[r2SCAN] CaPt2In (No. 194), (10-10) face, 11.8 Å thick film: average DOS within approximately ±0.2 eV of the Fermi level = 0.370 states/eV per atom
[r²SCAN+rVV10] Cr2CoGaO6 (R3), Cd substituting for Co, 1 in 4 (remark: doubtful: the cells may be in different spin or electronic states, so their differences needn't come from the stated change): computed max. energy gap near E_F = 0.895 eV